According to DFT (r2SCAN), an In atom (bonded to 5 O and 1 H; to 5 O without the defect; 2.26 Å from the defect) at an O vacancy holding two H (charge 0; as two H on metals; the missing O was bonded to 1 In, 1 Ga and 1 Zn; nearest metals Ga at 1.7 Å, Zn at 1.8 Å, In at 2.7 Å, Zn at 2.8 Å and In at 3.5 Å) in amorphous InGaZnO4 of low density (5.24 g/cm³) (remark: not checked against measurements; a learned potential made the glass; with the core hole its sign may differ) has an In 1s XPS binding energy shift (initial-state approximation) referenced to the mean of all In sites in the defect-free film of -0.06 eV and an initial-state contribution to the In 1s binding energy shift, referenced to the same atom with no defect present of -0.09 eV.